{"compound": "Sr3La4O9", "space_group": "Cc", "method": "Boltzmann equation in r²SCAN", "ratio of coherence conductivity κc to total lattice thermal conductivity κL at 300 K (BTE with the r2SCAN functional) [%]": 26.78, "r2SCAN Boltzmann-transport lattice thermal conductivity anisotropy (highest/lowest direction) at 300 K": 1.05, "κ_lat along the lowest-conductivity axis (T = 300 K, BTE, r²SCAN) [W/m-K]": 2.33, "r2SCAN Boltzmann-equation mean phonon linewidth relative to frequency at 300 K [%]": 3.37, "Tr(κL)/3 (r2SCAN, T = 300 K) [W/m-K]": 2.4}
{"compound": "CrMoSe2S2", "space_group": "P-6m2", "method": "Boltzmann equation in r²SCAN+rVV10", "ratio of coherence conductivity κc to total lattice thermal conductivity κL at 300 K (BTE with the r2SCAN functional) [%]": 0.00, "r2SCAN+vdW average phonon linewidth-to-frequency ratio at 300 K [%]": 0.4}